Calculated properties

Q: What does RPBE ΔSCF on r2SCAN+rVV10 geometries give for a surface Ta atom (bonded to H and 5 N; 0.7 Å below the adsorbate-free surface's top heavy atom; one of 2 alike) beside intact adsorbed SiH2(NHtBu)2 on adsorbate-free cubic-phase TaN(100) with structural distortion (coverage 0.65 per nm²) (remark: its lab check passed, but had no case like this; the thin slab distorts; the surface is metastable, as it has a lower form; the slab is probably too thin, so it may be 0.4 eV off; its calibration, in a metal, may not carry over)?
A: The Ta 4f7/2 BE (vs. EF, one-point calibration to experiment) is 23.58 eV.

Task: estimate the PBEsol ΔSCF on r2SCAN+rVV10 geometries result for a surface Ta atom (bonded to 10 Ta, and to 6 C of the adsorbate; 0.2 Å above the adsorbate-free surface's top heavy atom) beside intact adsorbed aniline on clean Ta(110) (coverage 0.81 per nm²) (remark: its lab check passed, but had no case like this).
Answer: Ta 4f7/2 BE (vs. EF, one-point calibration to experiment) 22.65 eV and Ta 4f7/2 core-level shift with respect to the substrate line 1.08 eV